Calculated properties

## Sc₆MnGa₂ [No. 189]
DFT (r2SCAN) results
wavelength (dip in reflectance): 570 nm
reflectance (dip in reflectance): 41 %

## Sc₄CSe₃ [No. 139]
DFT (r2SCAN) results
resistivity times mean free path along worst axis: 27.0 ×10⁻¹⁶ Ω m²

## MnPt₃O₆ [No. 65]
r²SCAN+U results
largest spin moment within a sphere: 4.29 μB

## Ca₂Ni₄ZnSb₃ [No. 115]
DFT (r2SCAN) results
formation energy: -0.53 eV/atom

## ZnGa₂Bi₂ [No. 127]
DFT (r2SCAN) results
states at the Fermi level: 0.47 per eV per atom

## TmHg [No. 221]
DFT (r2SCAN) results
states at the Fermi level: 0.57 per eV per atom

## Ti₄AlC₂As [No. 187]
DFT (r2SCAN) results
elastic constant (C11): 250 GPa
elastic constant (C12): 118 GPa
elastic constant (C13): 99.8 GPa
elastic constant (C33): 282 GPa
elastic constant (C44): 128 GPa

## AgZn₇Al₄ [No. 164]
DFT (r2SCAN) results
shear modulus: 36.2 GPa
Young's modulus: 95.9 GPa
Poisson ratio: 0.32
density: 6.13 g/cm³
hydrostatic bulk modulus: 89.5 GPa
universal anisotropy index: 0.61

## SrLaRh₂Al₄ [No. 38]
DFT (r2SCAN) results
nearest neighbours (Rh–Al): 2.54 Å
nearest neighbours (La–Rh): 2.83 Å
nearest neighbours (Sr–Rh): 2.92 Å

## MgAlF₅ [No. 15]
DFT (r2SCAN) results
volume: 11.0 Å³/atom

## MgPtZn [No. 187]
DFT (r2SCAN) results
resistivity times mean free path along worst axis: 19.2 ×10⁻¹⁶ Ω m²

## ZrVW [No. 74]
DFT (r2SCAN) results
permittivity at 633 nm (ε1): 4.8
permittivity at 633 nm (ε2): 37